{"compound": "amorphous phase of InGaZnO4 (3 K/ps quench)", "system": "O atom (neighbours Ga at 1.95 Å (which has 5 O), Zn at 2.00 Å (5 O), In at 2.15 Å (5 O), In at 2.37 Å (6 O)), quenched structure 1, no defects", "method": "LAK ΔSCF on r²SCAN geometries", "remark": "not checked against measurements; a learned potential made the glass", "O 1s BE shift vs. mean O BE of the defect-free film [eV]": -0.29}